[a collision-limit estimate on PBE0-D3(BJ)] gas-phase reaction HfCp2Me2 → HfCpMe2 + Cp (remark: not checked against measurements): upper bound on log10(k∞/s⁻¹) at 200 °C = -24.6, upper bound on log10(k∞/s⁻¹) at 300 °C = -16.6, upper bound on log10(k∞/s⁻¹) at 400 °C = -10.9
[rev-vdW-DF2] loss of one I from SiI₃OC(CH₃)(CHC(CH₃)(O))* to form SiI₂OC(CH₃)(CHC(CH₃)(O))* and I* on Si-terminated CoSi₂(111): Si-I separation at the saddle point for the dissociating bond = 2.73 Å, imaginary frequency of the transition state (magnitude, rigid slab) = 58 cm-1, transition-state net Bader charge of the adsorbate = -1.34 e, zero-point energy contribution to the forward activation barrier = -0.02 eV
[DFT-r2SCAN] beta-silicon nitride, Hᵢ–Ge_{Si} center, charge -1, atom: Ge with 3 N at 1.96 to 2.03 Å, part of the defect: ground-state q_Bader(Ge) = 1.10 e
[r2SCAN-D4/SMD//B3LYP-D4] the aqueous oxidation of the Ga-As bond of Ga(OH)2(H2O)-AsH2 (a cluster model of GaAs) by HO2⁻, 3 further explicit waters, etchant at 1 mol/L, multistep oxidation (remark: this method missed its lab check; includes the metal's uptake of water; the metal may hold too few waters): Gibbs free energy of the reactant complex relative to the separated reactants at 25 °C = -48.5 kJ mol⁻¹, Gibbs energy of the first transition state relative to the separated reactants (As-O forms, O-O breaks and 2 H transfers, 25 °C) = 2.5 kJ/mol, Gibbs energy of the first intermediate relative to the separated reactants (with the bond whole and no new group other than water on the metal after the oxidant has split, 25 °C) = -298.7 kJ/mol, Gibbs free energy change ΔG on going from the separated reactants to the second TS (Ga–O bond formation) at 25 °C = -270.6 kJ mol⁻¹, Gibbs energy of the second intermediate relative to the separated reactants (with the bond whole and a new group other than water on the metal after the oxidant has split, 25 °C) = -277.5 kJ/mol, G(TS3) − G(separated reactants) at 25 °C for Ga–As bond breaking with 2 H transfers = -267.8 kJ mol⁻¹
[HSE06 on r2SCAN geometries] In-Ga-Zn oxide (amorphous, 3:1:1 metal atomic ratio), H atom (neighbours In at 1.91 Å (which has 5 O), Ga at 1.95 Å (4 O); nearest O at 1.99 and 2.27 Å) at interstitial H (charge 0; as H on metal; nearest metals In at 1.9 Å, Ga at 2.0 Å, Zn at 2.4 Å, In at 3.5 Å and Zn at 3.6 Å) (remark: a learned potential made the glass; the structure isn't a minimum in HSE06; this form is never the stable one in HSE06): integrated s spin density within the atom's PAW sphere = 0.177 electrons
[HISS] V_O near the a-Al₂O₃/a-In₃GaZn₂O₈ interface, distance to interface 1 = 5.2 Å, in a-Al₂O₃, Al coordination number 4 (remark: one site in one model; one charge is only metastable; the same calculation in HSE06 missed its lab check): +1/0 trap level above the valence band edge of amorphous In₃GaZn₂O₈ = 3.82 eV
[r2SCAN+rVV10] free-standing (010) slab of polar orthorhombic (Pca21) ZrO₂ with 2 cation layers, bulk P along [001], H₂O surface density of 2 per 27 Å² on each of the two faces (remark: not checked against measurements): bulk-normalized polar displacement at the slab center (component along the bulk polarization) = 97 %, mid-film cation–anion polar displacement (in-plane magnitude) = 0.280 Å, magnitude of the cation off-centring relative to the anions, perpendicular to the surface, at the centre of the film = 0.000 Å
[HSE06-D3//r2SCAN+rVV10] MeCHO adsorbed on Si0.5Ge0.5(100)-(2×1), with one H on each dimer atom, coverage 0.82 per nm², reacted: C2H5O (with H from the surface, on Si) (remark: not checked against measurements; one random arrangement of the alloy; other products may be lower): E_ads for reactive adsorption from the gas phase (negative if exothermic) = -1.88 eV
[r2SCAN+rVV10] tetragonal (P42/nmc) Hf0.5Zr0.5O2 with Gd on 6.25% of the cation sites and compensating vacancies on 1.56% of the O sites, clamped to the polar phase's (111) plane at 0% biaxial strain, in its own lowest orientation, one quasi-random Hf15Zr15Gd2O63 cell (remark: the tetragonal cell is distorted, and is tetragonal only on average): effective coordination number of O = 3.4, average bond length of O = 2.154 Å
[DFT-HSE06] wurtzite zinc oxide, N_{O}, total magnetization (μB): 2 for q = +1, 1 for q = 0 (remark: one charge is never the lowest (negative U); such barriers missed their lab check, and real ones can be far lower): Marcus barrier height for electron trapping at the defect with charge +1 = 0.81 eV, classical barrier for hole capture at charge state 0 (configuration-coordinate diagram) = 0.03 eV, Marcus hole-capture barrier, q = 0 = 0.04 eV
[rev-vdW-DF2] a-SiO₂ with 4.1 surface OH sites per nm², band of the rock of CH3 bonded to C (mixed with the rock of CH3 bonded to N; the highest in wavenumber of 3 such; 3 modes per cell) at the reacting site before the step O-H* + O-Hf(NEtMe)3* → (O)2Hf(NEtMe)2* + HNEtMe (earlier: Hf(NEtMe)4 binds at O-H and loses NEtMe as HNEtMe), supercell cross-section 1.5 nm² (remark: such values missed their lab check in r2SCAN+rVV10; one small patch, and a learned potential made the glass): harmonic vibrational frequency (intensity-weighted average) = 1048 cm-1
[r2SCAN-D4//ωB97X-D3(BJ)] the gas-phase dissociative electron attachment e⁻ + 4-NCC6H4NH2 → C7H4N (SMILES N#Cc1cc[c]cc1) + NH2⁻, parent molecule: 4-aminobenzonitrile (remark: not checked against measurements): Eth (thermochemical, 0 K) = 3.77 eV
[transition-state theory with Eckart tunneling on ωB97M-V//ωB97X-D3(BJ)] abstraction reaction ScCl₃ + H → ScCl₂ + HCl in the gas phase (remark: not checked against measurements; in ωB97M-V at 300 °C it's limited by the products' separation, so only an upper bound; overstated, as the saddle lies below the reactants): log10 of the per-collision reaction probability at 100 °C in the high-pressure limit = -6.9, log10 of the per-collision reaction probability at 200 °C in the high-pressure limit = -5.3, log10 of the per-collision reaction probability at 300 °C in the high-pressure limit = -4.3, log10 of the per-collision reaction probability at 400 °C in the high-pressure limit = -3.6
[DFT-r2SCAN] low-density amorphous InGaZnO₄ (5.24 g/cm³), O atom (bonded to 1 In and 2 Ga; 2.91 Å from the defect) at interstitial H (charge -1; as H on metal; nearest metals Ga at 1.6 Å, Zn at 1.7 Å, In at 3.3 Å, Ga at 3.4 Å and In at 3.4 Å) (remark: such values missed their lab check; a learned potential made the glass; usually not the lowest form at this charge): oxygen-17 quadrupolar coupling C_Q = 4.83 MHz, quadrupolar asymmetry parameter ηQ = 0.28
[DFT-PBEsol] vacancy-compensated Sr-doped Hf₀.₅Zr₀.₅O₂ in the antipolar Pbca structure, 6.25% Sr on cation sites, 3.12% V_O on O sites, zero pressure, one Hf₁₅Zr₁₅Sr₂O₆₂ SQS (remark: not checked against measurements): relative energy with respect to the ferroelectric Pca2_1 phase = -19.0 meV per formula unit
[r2SCAN+rVV10] single Re atom on free-standing ML 1H-MoS₂ with a pair of nearest-neighbour vacant S columns, at the saddle point for penetration through the sheet: energy penalty for distorting the sheet = 3.59 eV
[DFT-r2SCAN] ruthenium in P6₃/mmc, N bound to a monovacancy, N adjacent to 3 Ru: nearest N–Ru separation = 1.94 Å, N–vacancy distance (vacancy on the nearest ideal Ru site) = 1.04 Å
[transition-state theory on r2SCAN+rVV10] clean (100) surface of TiN, reaction C4H9S* → C4H8 + SH* at a full inhibitor layer of butanethiol (bound by BuSH → C4H9S* + ½ H2; 5.6 per nm²), simulation cell cross-section 1.78 nm² (remark: this method missed its lab check on layers' densities and losses; with estimated vibrations): Arrhenius activation energy Ea,f of the forward step, T = 250 °C = 2.61 eV, common logarithm of the preexponential factor (in s⁻¹) of the forward rate constant at 250 °C = 13.6, log10[k₊ (s⁻¹)] for the forward reaction at 250 °C = -11.6, log10 of the reverse rate constant in s⁻¹ at 250 °C = -5.4
[scalar-relativistic r2SCAN] isolated C⁰–P⁰ atom pair, lowest-energy electronic solution found, classical scattering integral over the repulsive part of the pair potential, C impact on P at rest, energy as E_lab (remark: not checked against measurements): nuclear stopping cross-section εn at an incident energy of 139 eV = 107 eV Å², nuclear stopping cross-section εn at an incident energy of 416 eV = 160 eV Å², nuclear stopping cross-section εn at an incident energy of 1388 eV = 219 eV Å², nuclear stopping cross-section εn at an incident energy of 4163 eV = 242 eV Å²
[detailed balance with unit sticking on rev-vdW-DF2] Ir(C2H4)2Cp adsorbed on Ir(211) (remark: this method missed its lab check on binding energies; some starts fell apart, so it may be short-lived): common logarithm of the desorption rate coefficient k_des in s⁻¹ at 200 °C = -19.5, common logarithm of the desorption rate coefficient k_des in s⁻¹ at 300 °C = -12.6, common logarithm of the desorption rate coefficient k_des in s⁻¹ at 400 °C = -7.7
[DFT-r2SCAN] In-Ga-Zn oxide (amorphous, 4:2:3 metal atomic ratio), In atom (bonded to 5 O; to 6 O without the defect; 2.19 Å from the defect) at an O vacancy (charge 0; the missing O was bonded to 3 In and 1 Zn; nearest metals In at 1.9 Å, In at 2.2 Å, Zn at 2.3 Å, In at 2.3 Å and Zn at 3.2 Å) (remark: not checked against measurements; a learned potential made the glass; it may ionize in a larger cell; with the core hole its sign may differ): initial-state In 1s core-level shift (CLS) from the mean In binding energy in the defect-free film = 0.06 eV, initial-state In 1s core-level binding energy shift relative to the same atom in the defect-free structure = 0.38 eV
[RPBE//rev-vdW-DF2] the reaction Mo((CH3)3CN)2(N(CH3)2)2* → Mo((CH3)3CN)2(N(CH3)2)* + N(CH3)2* on Mo(110) precovered with 3.4 C2H5 per nm², 1.75 nm² cell (remark: the layer rearranges into a higher form than its reference, and a lower one may exist; the barrier may be too high, as the path starts above the reactants' lowest state; the reactant is unbound in this method, so this means little; the top lies below the separated reactants or products): transition-state energy relative to the adsorbed reactant = -0.31 eV
[r2SCAN+rVV10 with HSE06 band edges] alpha-germanium telluride in R3m, Mn_{Ge}, atoms exchanged with reservoirs of the pure elements (remark: not checked against measurements): formation energy ΔEf with the Fermi level at the center of the bandgap = -0.85 eV, defect charge state q (EF at midgap) = 0.00 e
[r2SCAN+rVV10//rev-vdW-DF2] loss of one H atom from adsorbed Ni(CH₂CHCH₂)₂ to the surface, forming Ni(CH₂CHCH₂)(CH₂CHCH)* and H*, on Si-terminated NiSi₂(111) (remark: the same calculation in rev-vdW-DF2 missed its lab check): transition-state energy relative to the adsorbed reactant = 1.38 eV, transition-state level on the energy profile, with the gas-phase reactant as zero = -1.79 eV
[detailed balance with unit sticking on optB88-vdW//rev-vdW-DF2] surface-bound SiCl₂F₂ on silicon-terminated Mo₃Si(110) (remark: the same calculation in rev-vdW-DF2 missed its lab check on binding energies): common logarithm of the desorption rate coefficient k_des in s⁻¹ at 200 °C = 11.9, common logarithm of the desorption rate coefficient k_des in s⁻¹ at 300 °C = 12.6, common logarithm of the desorption rate coefficient k_des in s⁻¹ at 400 °C = 13.0
[RPBE on r2SCAN geometries] interstitial Zn in amorphous Ti₃₇Al₂₇C₃₆, relaxation started from the biggest holes in the network, averaged over sites (remark: the same calculation in r2SCAN missed its lab check; a learned potential made the glass; a lower path may be missing; the glass settled further at some sites; some hops end in hardly any well; single hops understate the barrier to diffusion): lowest barrier for a single hop = 0.88 eV, solution energy at the easiest hop's saddle against bulk Zn = 1.37 eV
[optB88-vdW//rev-vdW-DF2] H₂O/γ-TiAl(110) (Al-terminated) (remark: the same calculation in rev-vdW-DF2 missed its lab check): chemisorption or physisorption energy (negative if bound) = -0.54 eV
[rev-vdW-DF2] F adatom on Rh(111) precovered with 6.0 N atoms per nm², cell cross-section 1.01 nm^2 (remark: the layer has a lower arrangement that the search missed): Bader charge on the adsorbate (net) = -0.56 e, ΔΦ_ads = 0.39 eV, highest harmonic wavenumber of the adsorbate = 483 cm-1
[scalar-relativistic MP2] isolated P⁰–Sn⁰ atom pair, lowest state found, E(AB) − E(A) − E(B) (remark: not checked against measurements): interaction energy at a separation of 1.2 Å = 50.42 eV, interaction energy at a separation of 1.3 Å = 33.19 eV, interaction energy at a separation of 1.4 Å = 21.30 eV, interaction energy at a separation of 1.5 Å = 13.00 eV, interaction energy at a separation of 1.6 Å = 7.233 eV, interaction energy at a separation of 1.8 Å = 0.717 eV
[r2SCAN+rVV10] Ca/Hf co-doped rocksalt GaN with 25% Ca and 25% Hf on the cation sites, zero pressure, one Ga₂₄Ca₁₂Hf₁₂N₄₈ SQS: effective coordination number of N = 4.4, average bond length of N = 2.134 Å
[DFT-PBEsol] CoAl in Pm-3m, free-standing 0.66 nm diameter [110] nanowire, 12 atoms per repeat, as Al6Co6: average relaxation-induced bond strain with respect to the ideal as-cut geometry = -1.9 %, maximum transverse internuclear separation d_max in the wire = 5.6 Å
[r2SCAN+rVV10] the 180° domain wall on (11-20) in wurtzite MgTe, the armchair inversion boundary (remark: this method missed its lab check): expansion perpendicular to the domain wall = 9 pm